Simulation summary

Calculations on fluorine incorporated in place of oxygen in an amorphous InGaZnO$_{4}$ network quenched at 3 kelvin per picosecond (O site with d(O–Ga) = 1.85 Å and d(O–Zn) = 2.03, 2.07, 2.09 Å in the defect-free cell) with DD-PBE0 (remark: a learned potential made the glass; not checked against measurements; one site in one model) yield a transition level below conduction band (+1/-1) of -0.43 eV.